According to r2SCAN, a Ga atom (bonded to 4 O at 1.81 to 1.88 Å) (the lower in coupling of 2 such) in InGaZnO4 (amorphous, low density, 4.75 g/cm³) (non-defective cell, melt-quench realization 1) (remark: such values missed their lab check; a learned potential made the glass) has a ⁷¹Ga quadrupole coupling C_Q (eQV_zz/h) of -17.5 MHz and a quadrupolar asymmetry parameter ηQ of 0.81.